r2SCAN gives Cu2MgSiSe2S2 [Pmn2_1] a theoretical density of 4.12 g/cm^3, a decomposition energy ΔEd (compound minus competing phases) of 27 meV/atom and a crystal binding energy relative to isolated atoms of 3.88 eV/atom.